Calculated properties

## cubic TaHfWMo (F$\bar{4}$3m)
PET-OMAD-S (machine-learned potential) results
bulk modulus: 187 GPa

## tetragonal WRh (P4/mmm)
PET-OMat-S (machine-learned potential) results
stiffness matrix element C44: 181.8 GPa
Poisson's ratio (Voigt–Reuss–Hill average): 0.283
longitudinal wave velocity of the polycrystalline aggregate: 5.490 km/s
aggregate shear-wave velocity V$_{S}$: 3.020 km/s
elastic-constant Debye temperature T$_{D}$: 406.8 K

## cubic Ag$_{3}$PSe$_{4}$ (P$\bar{4}$3m)
PET-OMAD-S (machine-learned potential) results
bulk modulus: 56 GPa

## tetragonal MoTiAl$_{2}$ (P4/mmm)
HISS results
remark: doubtful: the cell is unstable against strain in DFT
stiffness matrix element C11: 165.6 GPa
stiffness matrix element C12: 226.4 GPa
stiffness matrix element C13: 95.51 GPa
stiffness matrix element C33: 288.5 GPa
stiffness matrix element C44: 125.5 GPa

## rhombohedral CaY$_{2}$SnO$_{6}$ (R3)
r²SCAN results
formation energy per atom: -3.14 eV atom⁻¹

## tetragonal ZnZr$_{3}$N$_{4}$ (I4/mmm)
MACE-MPA-0 (machine-learned potential) results
stiffness matrix element C44: 108.2 GPa
Poisson's ratio (Voigt–Reuss–Hill average): 0.279
longitudinal wave velocity of the polycrystalline aggregate: 7.082 km/s
aggregate shear-wave velocity V$_{S}$: 3.922 km/s
elastic-constant Debye temperature T$_{D}$: 572.6 K

## Ga4BAs5 (I-4m2), -2% uniaxial strain along [100]
PBEsol results
calculated band-gap energy: 0.31 eV

## trigonal In$_{2}$AlNAs$_{2}$ (P3m1)
HSE06 results
remark: without LO-TO splitting
top zone-centre optical mode: 518 1/cm

## cubic BaSiCl$_{6}$ (Fm$\bar{3}$m)
AM05 results
formation energy per atom: -1.54 eV atom⁻¹

## monoclinic Sn$_{5}$GeSi$_{3}$C (Cm), (001)-plane biaxial strain: -4.5%, cell clamped out of plane
PBEsol results
DOS within ~0.2 eV of E$_{F}$: 0.070 states/eV per atom
energy relative to the unstrained structure: 52.86 meV/atom
average in-plane normal stress (+ tensile, − compressive): -8.403 GPa

## orthorhombic YSc$_{2}$InN$_{4}$ (Pmmm)
WC results
remark: doubtful: it includes the strain energy of another functional's geometry
formation energy per atom: -1.66 eV atom⁻¹

## CsCdInBr2Cl4 (C2)
r²SCAN results
calculated minimum direct energy gap: 3.847 eV

## D03-ordered triiron aluminide, +2.4% isotropic strain within the (111) plane
PET-OMat-S (machine-learned potential) results
lowest optical-branch frequency at the BZ center (negative for an imaginary mode): 177.4 1/cm

## WMo2 (P4/mmm)
MS2 results
DOS within ~0.2 eV of E$_{F}$: 0.506 states/eV per atom

## tetragonal MgPt$_{2}$Al (P4/mmm)
r2SCAN+rVV10 results
resistivity–mean free path product in the basal plane: 14.73 10⁻¹⁶ Ω m²
bulk resistivity × MFP, c direction: 11.17 10⁻¹⁶ Ω m²

## orthorhombic ordered BaSrZn$_{0.5}$Cd$_{0.5}$ (Amm2)
r²SCAN results
formation energy per atom: -0.19 eV atom⁻¹